{"formula": "monoclinic Au₃AlSbAs", "sg": "No. 11", "xc": "DFT-PBEsol", "mean distance from the As site to its 12 nearest neighbours [Å]": 3.178}